First-principles data

Within LDA, Cd5HgSe4Te2 [P3m1] (uniaxial strain ε = +4.5% along [11-20]) is found to have a strain energy per atom of 6.882 meV/atom and a uniaxial normal stress (compression negative) of 1.739 GPa.

Within r2SCAN, Rb2CrBr4 [I4/mmm] (constrained to the Rb2CrCl4 lattice) is found to have a ⟨dNN⟩ of 2.715 Å and a mean first-shell distance at the Br site of 2.537 Å.

Within r2SCAN, Cs4IrO4 [C2/m] is found to have a min. optical phonon freq. at Γ (imag. as negative) of 56.82 cm^-1.

Within PBEsol, Al3PAsSb [P3m1] (remark: without LO-TO splitting) is found to have a highest-frequency Γ mode without LO–TO splitting of 425 cm^-1.

Co2Ni4In2BC [I4/mmm] (constrained to the Ir2Ni4In2BC lattice) was studied in r2SCAN, where its ⟨dNN⟩ equals 2.118 Å and its average nearest-neighbor distance at the 2-coordinate Co site equals 2.018 Å.

Within TM, RbCdP [P4/nmm] is found to have a harmonic average of the effective mass of holes over crystal directions of 0.500 mₑ.

Within MS-B86bl, B3PAsSb [P3m1] is found to have a formation energy from the elements of 0.05 eV atom⁻¹.

MgSc2Hf [Cmmm] was studied in PET-MAD-S 1.6 (machine-learned potential), where its average volume per atom equals 23.7 Å³ per atom.

Within PBEsol, LiAgCu [P3m1] is found to have a formation energy from the elements of 0.02 eV atom⁻¹.

L21 MnFe2Si (+1.6% biaxial strain parallel to (110)) was studied in PBEsol, where its electronic density of states near the Fermi level (within about 0.2 eV) equals 0.989 states/eV per atom, its ⟨vF⟩ equals 1.330 10⁵ m/s, its near-EF spin polarization equals 97.78 %, its largest atomic spin magnetic moment equals 2.442 Bohr magnetons, its strain energy per atom equals 7.794 meV/atom and its avg. in-plane stress (+ = tension) equals 7.256 GPa.

Within r2SCAN, CdZrZn2 [P4/mmm] (constrained to the MgZrZn2 lattice) is found to have a min. optical phonon freq. at Γ (imag. as negative) of 96.95 cm^-1.

IrGe2 [Pnnm] was studied in HSE12s, where its electronic density of states near the Fermi level (within about 0.4 eV) equals 0.302 states/eV per atom.

YScAl6 [P-6m2] was studied in PBEsol, where its formation energy from the elements equals -0.42 eV atom⁻¹.

Within WC, cubic Laves phase TiCo2 is found to have a formation energy from the elements of -0.35 eV atom⁻¹.

Zr2VSi2 [P4/mbm] (constrained to the Nb2VSi2 lattice) was studied in LDA, where its electronic density of states near the Fermi level (within about 0.2 eV) equals 0.504 states/eV per atom.

Within LDA, SrAl2C2 [P-3m1] is found to have an electron effective mass of 0.36 mₑ.